Computed values

[r2SCAN] Si vacancy with added 3 H near the interface of SiO2 on Si(001) (model 3), depth in Si = 3.4 Å, relative to interface 1 (remark: one site in one model; a nearby site is lower; a lower state of another sort isn't counted; includes a wider rearrangement of the stack; not checked against measurements): energy released on binding 3 free H atoms at constant charge 0 = 8.94 eV, binding energy (positive if bound) relative to 3 free H atoms (Fermi level at the VBM of Si) = 8.94 eV, binding energy (positive if bound) relative to 3 free H atoms (Fermi level at mid-gap of Si) = 8.94 eV